Simulation summary

Formula, Space group, Functional, Remark, Energy relative to the composition-weighted average of CdS and CdSe in their F-43m forms [meV/atom]
ordered CdSe0.75S0.25, #215, DFT (LDA), doubtful: it includes the strain energy of another functional's geometry, 4.241